Computed values

## gaseous CuF(NH2), name: amidofluorocopper
ωB97M-V//ωB97X-D3(BJ) results
Cu 3d character of the orbital vacated on vertical ionization: 65 %
Cu 4s character of the orbital vacated on vertical ionization: 16 %
F 2p character of the orbital vacated on vertical ionization: 13 %
√⟨r²⟩ of the orbital emptied upon vertical ionization: 1.1 angstrom

## gaseous CuF(OH), name: fluoro(hydroxo)copper
ωB97M-V//ωB97X-D3(BJ) results
Cu 3d character of the orbital vacated on vertical ionization: 63 %
F 2p character of the orbital vacated on vertical ionization: 17 %
Cu 4s character of the orbital vacated on vertical ionization: 13 %
O 2p character of the orbital vacated on vertical ionization: 4 %
√⟨r²⟩ of the orbital emptied upon vertical ionization: 1.1 angstrom